Calculated properties

ordered Hf$_{0.5}$Ti$_{0.5}$Te$_{2}$ (I-4m2) | DFT-PBEsol | calculated band gap: 0.00 eV